compound  system  method  remark  energy of mixing from WSeTe and MoSeTe as such sheets [meV/atom]
MoW2Se3Te3  sheet  GGA-PBE  doubtful: it includes the strain energy of another functional's geometry  -1.766